Calculated properties

Crystal & Space group & System & Theory & Remark & Result \\
\hline
ZnCN2 & P63/mmc & - & PET-OMat-S (machine-learned potential) & without LO-TO splitting & highest Γ-point phonon frequency 2247 cm-1 \\
Cu2AlBS4 & C2 & - & vdW-DF-cx & - & photon energy at which the absorption coefficient reaches 10 μm⁻¹ 2.908 eV; reflectance at 589 nm 26.38 %; 589 nm refractive index 3.111; extinction coefficient at 589 nm 0.013; 193 nm refractive index 2.964; extinction coefficient at 193 nm 1.547 \\
Cr-Ni-Al compound CrNi3Al2 & Cmmm & moments aligned ↑↑↓ & DFT (PBEsol) & doubtful & energy relative to the ferromagnetically initialized state 90.89 meV per Cr atom \\
C12H8AuN5O3 & C2 & under biaxial strain of -0.75% in the (001) plane & rVV10 & - & average volume per atom 11.2 Å³ per atom \\